Computed values

Calculations on a free-standing Hf$_{0.5}$Zr$_{0.5}$O$_2$ slab (parent phase: monoclinic P21/c, orientation: (-111), cation layers: 6) (alternating Hf and Zr layers, bare, 2 Sm and 1 V_O per 44 Å² cell with Sm substituted for Hf, dopants in the second cation layer) with r2SCAN+rVV10 (remark: this method missed its lab check; includes a move of the O vacancy to the surface) yield a segregation energy from the film's middle (negative if favorable) of -0.530 eV per Sm.
With LDA on r2SCAN+rVV10 geometries, we obtain for a vacuum-separated HfO$_2$ (100) slab containing 6 cation planes and constructed from the non-centrosymmetric orthorhombic structure (space group Pca2_1) (polar axis [001], bare (1×2) slab, 2 Sm on Hf sites and 1 oxygen vacancy per 51 Å², dopants in the 2nd cation layer) (remark: the same calculation in r2SCAN+rVV10 missed its lab check; the doped film is only metastable with the dopants in the middle; includes a rearrangement of a face with the dopants in the middle) a segregation energy from the film's middle (negative if favorable) of -0.339 eV per Sm.